DFT results

α-AlF3(01-12) carrying one AlF3 adspecies, reaction Al* + F* + Hacac(g) → Al(acac)* + HF(g) at the added Al atom (originally bonded to 5 F), periodic surface cell, 1.92 nm² in area by r2SCAN+rVV10 (remark: not checked against measurements; a state may be metastable) -> reaction energy of the ligand's uptake -0.80 eV
fluorinated wurtzite ZnO(10-10), with 11.9 F per nm², reaction Zn(SCH3)* + F* + CH3SH(g) → Zn(SCH3)2* + HF(g) at a top Zn atom (originally bonded to 4 F and 1 O), 1.34 nm² cell by ωB97M-V//r2SCAN+rVV10 (remark: not checked against measurements; the surface is metastable, as it has a lower form) -> reaction energy of the ligand's uptake -0.20 eV